| formula | symmetry | functional | elongation of the equilibrium shape | flatness of the equilibrium shape | share of the equilibrium shape on its main form of face [%] | mean surface energy of the equilibrium shape [J/m²] | formation energy of a 5 nm particle [eV per atom] | sphericity of the equilibrium shape |
|---|---|---|---|---|---|---|---|---|
| Sc4ZrN4 | #87 | r²SCAN | 1 | 1.07 | 64 | 1.46 | -1.721 | 0.82 |
| Pd5Zn2P | #55 | r²SCAN | 1 | 1.119 | 17 | 1.32 | -0.382 | 0.96 |
| monoclinic Dy2O3 | C2/m | r²SCAN | 1.03 | 1.26 | 26 | 1.12 | -3.748 | 0.884 |
| SrSn3 | #166 | r2SCAN+rVV10 | 1 | 1.15 | 18 | 0.572 | -0.309 | 0.96 |